Crystal	Space group	System	Method	Remark	Substitution energy E_sub [eV]
Al3NPAs	P1	C substituting for P (site 2 of 2), 1 in 8	HSE	doubtful: the cell isn't fully relaxed	1.66
monoclinic Ni11PtFe2Mn2	P2/m	iron-site cobalt, 1 of 4 replaced	MACE-MPA-0 (machine-learned potential)	-	0.48
LiPbBr3	P21/m	Zn substituting for Li, 1 in 6	r²SCAN	-	3.51
CaTi2O4	Cmcm	Hf substituting for Ca, 1 in 6	PET-OMat-S (machine-learned potential)	-	1.61